DFT results

| Compound | Case | Functional | Remark | Segregation energy from a substitutional site in bulk Cu (negative if bound) [eV] |
|---|---|---|---|---|
| F at the Σ9 (114)[1-10] symmetric tilt grain boundary in fcc Cu | substituting on the most compressed Cu site, one solute atom per 1.08 nm² | r²SCAN | this method missed its lab check | -0.27 |
| interfacial As in the Cu(111)/N-TiN(111) coincidence interface (N-terminated TiN) | most open Cu site, solute density 1/0.66 nm⁻², coincidence cell 4:3, twist 30°, ε(TiN) = -2.4%, -2.4% | r²SCAN | not checked against measurements; an idealized interface, with no sites tried inside the TiN | 0.20 |
| Ta at the coincidence interface of Cu(111) with Ta-terminated trigonal Ta2N(0001) | most open Cu site, solute density 1/0.72 nm⁻², coincidence cell 13:9, twist 13.9°, ε(Ta<sub>2</sub>N) = -1.2%, -1.2% | r²SCAN | not checked against measurements; an idealized interface, with no sites tried inside the Ta2N | -0.71 |